{"formula": "Cd7S2Se5", "sg": "Immm", "case": "Immm-ordered, unlike-pair fraction 43%", "xc": "PET-MAD-S 1.6 (machine-learned potential)", "energy of formation [eV/atom]": -0.7}